Within r2SCAN meta-GGA, orthorhombic SrLaMg6 (Amm2) is found to have a width of the hyperbolic frequency range of 0.00 eV and an avg. Im ε_inter for λ from 800 to 2500 nm of 41.
tetragonal CoPd4Cu (P4/mmm) was studied in r2SCAN meta-GGA, where its width of the hyperbolic frequency range equals 0.00 eV and its avg. Im ε_inter for λ from 800 to 2500 nm equals 44.
orthorhombic CaMgAuAl (Cmc21) was studied in r2SCAN meta-GGA, where its width of the hyperbolic frequency range equals 0.00 eV and its avg. Im ε_inter for λ from 800 to 2500 nm equals 32.
Within r2SCAN meta-GGA, tetragonal Mg2InSn2 (P4/mbm) is found to have a width of the hyperbolic frequency range of 0.00 eV and an avg. Im ε_inter for λ from 800 to 2500 nm of 51.
hexagonal CaLa2Mg6 (P6/mmm) was studied in r2SCAN meta-GGA, where its width of the hyperbolic frequency range equals 0.00 eV and its avg. Im ε_inter for λ from 800 to 2500 nm equals 46.
Within r2SCAN meta-GGA, tetragonal Ca3Mg2 (P4/mbm) is found to have a width of the hyperbolic frequency range of 0.00 eV and an avg. Im ε_inter for λ from 800 to 2500 nm of 27.
orthorhombic CaLa2Cu (Cmcm) was studied in r2SCAN meta-GGA, where its width of the hyperbolic frequency range equals 0.00 eV and its avg. Im ε_inter for λ from 800 to 2500 nm equals 39.
tetragonal CaZr4Pd5 (P4/mmm) was studied in r2SCAN meta-GGA, where its width of the hyperbolic frequency range equals 0.00 eV and its avg. Im ε_inter for λ from 800 to 2500 nm equals 44.
Within r2SCAN meta-GGA, ZnPt2O6 (P-31m) is found to have a width of the hyperbolic frequency range of 0.00 eV and an avg. Im ε_inter for λ from 800 to 2500 nm of 8.7.
monoclinic YMg3Ag2 (C2/m) was studied in r2SCAN meta-GGA, where its width of the hyperbolic frequency range equals 0.00 eV and its avg. Im ε_inter for λ from 800 to 2500 nm equals 45.
orthorhombic Sr3In9Ga2 (Immm) was studied in r2SCAN meta-GGA, where its width of the hyperbolic frequency range equals 0.00 eV and its avg. Im ε_inter for λ from 800 to 2500 nm equals 54.
orthorhombic Y2In3 (Fdd2) was studied in r2SCAN meta-GGA, where its width of the hyperbolic frequency range equals 0.00 eV and its avg. Im ε_inter for λ from 800 to 2500 nm equals 36.